We ran r²SCAN on B3W4 (C2/m, no. 12) and found that its stiffness matrix element C46 is 30.5 GPa.

We ran r²SCAN on O4RuTa (I41md, no. 109) and found that its stiffness matrix element C11 is 572 GPa, its stiffness matrix element C12 is 36.3 GPa, its stiffness matrix element C13 is 191 GPa, its stiffness matrix element C33 is 317 GPa, its stiffness matrix element C44 is 104 GPa and its stiffness matrix element C66 is 37.9 GPa.

We ran r2SCAN+U on FeTaO4 (C2/m) and found that its stiffness matrix element C44 is 46.6 GPa, its stiffness matrix element C55 is 49.3 GPa, its stiffness matrix element C66 is 54.3 GPa, its stiffness matrix element C15 is -3.1 GPa, its stiffness matrix element C25 is -7.0 GPa and its stiffness matrix element C35 is 4.1 GPa.

When BCdLiO3 (P-1, no. 2) is calculated with r²SCAN, the stiffness matrix element C45 is -6.0 GPa, the stiffness matrix element C46 is 9.2 GPa and the stiffness matrix element C56 is -3.2 GPa.

When Al3V13 (Amm2, no. 38) is calculated with r²SCAN, the stiffness matrix element C44 is 93.1 GPa, the stiffness matrix element C55 is 61.1 GPa and the stiffness matrix element C66 is 74.6 GPa.

We ran r²SCAN on Na2NpO5Rb (Immm, no. 71) (remark: elastically unstable) and found that its stiffness matrix element C11 is 136 GPa, its stiffness matrix element C12 is 28.3 GPa, its stiffness matrix element C13 is 40.3 GPa, its stiffness matrix element C22 is 102 GPa, its stiffness matrix element C23 is 33.5 GPa and its stiffness matrix element C33 is 84.9 GPa.

When PtS5Ta (Cmcm, no. 63) is calculated with r2SCAN+rVV10, the stiffness matrix element C44 is 5.7 GPa, the stiffness matrix element C55 is 32.1 GPa and the stiffness matrix element C66 is 6.2 GPa.

We ran r²SCAN on AgIn8Sr2 (P4/mmm, no. 123) and found that its stiffness matrix element C11 is 70.1 GPa, its stiffness matrix element C12 is 21.0 GPa, its stiffness matrix element C13 is 30.6 GPa, its stiffness matrix element C33 is 63.2 GPa, its stiffness matrix element C44 is 22.8 GPa and its stiffness matrix element C66 is 19.4 GPa.

We ran r²SCAN on Al5Rh6Zr (Cmmm, no. 65) and found that its stiffness matrix element C44 is 103 GPa, its stiffness matrix element C55 is 103 GPa and its stiffness matrix element C66 is 113 GPa.

We ran r²SCAN on MgN2Zr (Pnma, no. 62) and found that its stiffness matrix element C11 is 221 GPa, its stiffness matrix element C12 is 96.6 GPa, its stiffness matrix element C13 is 142 GPa, its stiffness matrix element C22 is 350 GPa, its stiffness matrix element C23 is 99.8 GPa and its stiffness matrix element C33 is 207 GPa.

When andalusite (Al2O5Si) is calculated with r²SCAN, the stiffness matrix element C11 is 226 GPa, the stiffness matrix element C12 is 86.9 GPa, the stiffness matrix element C13 is 105 GPa, the stiffness matrix element C22 is 297 GPa, the stiffness matrix element C23 is 93.8 GPa and the stiffness matrix element C33 is 358 GPa.

We ran r²SCAN on SrMg(SO4)2 (R-3) and found that its stiffness matrix element C11 is 134 GPa, its stiffness matrix element C12 is 39.6 GPa, its stiffness matrix element C13 is 39.5 GPa, its stiffness matrix element C33 is 83.7 GPa, its stiffness matrix element C44 is 45.1 GPa and its stiffness matrix element C14 is 10.1 GPa.